DFT results

* AlGaSnBi2 (P42/mmc): AM05 (remark: doubtful) energy relative to the P4/nmm order -7.353 meV/atom